Calculated properties

1. Rh<sub>3</sub>Te<sub>8</sub>(10-11) slab [R-3]: RPBE OH adsorption energy (RPBE) 0.66 eV, OOH adsorption energy (RPBE) 3.91 eV, DFT-RPBE adsorption energy of OH relative to that of OOH -3.25 eV